formula  symmetry  theory  result
Nb6LaRbCl18  R3  r2SCAN+rVV10  Vzz at the Rb nucleus 0.98 ×10²¹ V/m²; EFG asymmetry parameter η at the Rb site 0.00; magnitude of CQ(Rb) 3.17 MHz; highest Rb NQR frequency 1.58 MHz; Vzz at the La nucleus -1.16 ×10²¹ V/m²; EFG asymmetry parameter η at the La site 0.00
AlZnCuCa  R3m  r2SCAN  Vzz at the Al nucleus 3.17 ×10²¹ V/m²; EFG asymmetry parameter η at the Al site 0.00; magnitude of CQ(Al) 11.2 MHz; highest Al NQR frequency 3.37 MHz